Computed values

With r²SCAN+SOC, we obtain for V3Mo3Al2C4 in P-3m1, #164 a volume of 11.7 Å³/atom.